Simulation summary

When an interstitial N atom in GeAsSe in Pnna, no. 52 is calculated with HSE06 (remark: this charge state isn't settled), the distance between N and its nearest neighbor As in the +3 charge state is 1.78 Å and the distance between N and its nearest neighbor As in the +2 charge state is 1.84 Å.